DFT results

crystal, space group, case, functional, remark, minimum P–Al interatomic distance in charge state +3 [Å]
Al8SbAs7, F-43m, "interstitial P, an ordered alloy", DD-RSH-CAM, the guest may have taken a host atom's site, 2.42